Simulation summary

* Nb2S9 (P-1, triclinic): r2SCAN + SOC (remark: The undoped crystal's own electrons and holes change the coefficient by 10 μV/K or more up to 10¹⁸ per cm³ at 900 K, and the second set's often at heavier doping and lower temperature too. Those values hang on the gap, and on giving electrons and holes the same relaxation time. r2SCAN usually makes a gap too narrow. HSE06 gives these bands a gap of 2.04 eV) undoped Seebeck coefficient (third, 600 K) 79 μV/K, undoped Seebeck coefficient (third, 900 K) 54 μV/K
* Na2PtO3 (Fddd, orthorhombic): r2SCAN + SOC undoped Seebeck coefficient (a, 900 K) -682 μV/K, undoped Seebeck coefficient (b, 900 K) -586 μV/K, undoped Seebeck coefficient (c, 900 K) -678 μV/K
* ScSb3Te6 (R-3m): r2SCAN + SOC (remark: The undoped crystal's own electrons and holes change the coefficient by 10 μV/K or more up to 10¹⁸ per cm³ at 600 K and up to 10¹⁹ at 900 K, and the second set's often at heavier doping and lower temperature too. Those values, of which some even have their sign reversed, hang on the gap, and on giving electrons and holes the same relaxation time. r2SCAN usually makes a gap too narrow. HSE06 gives these bands a gap of 0.87 eV) undoped Seebeck coefficient (300 K) 8 μV/K, undoped Seebeck coefficient (900 K) -47 μV/K
* Li2La2Si3 (Cmcm): r2SCAN + SOC (remark: The undoped crystal's own electrons and holes change the coefficient by 10 μV/K or more up to 10²⁰ per cm³ at 300 K, up to 10²¹ at 600 K and up to 10²¹ at 900 K, and the second set's often at heavier doping and lower temperature too. Those values, of which some even have their sign reversed, hang on the overlap, and on giving electrons and holes the same relaxation time. r2SCAN can close a real gap) undoped Seebeck coefficient (c, 300 K) -14 μV/K, undoped Seebeck coefficient (c, 600 K) -12 μV/K, undoped Seebeck coefficient (c, 900 K) -7 μV/K